Formula & Functional & Remark & 298 K reaction enthalpy [eV] \\
\hline
reaction RuCl2(CO)3(g) + 3 N2O(g) → Ru(s) + 3 CO2(g) + Cl2(g) + 3 N2(g) & ωB97M(2) with measured sublimation enthalpies & the same calculation in ωB97M-V missed its lab check & -8.08 \\